DFT results

- ordered In0.5Ga0.125Sc0.375N in P3m1, #156: PET-OMAD-S (machine-learned potential) formation energy per atom -0.72 eV/atom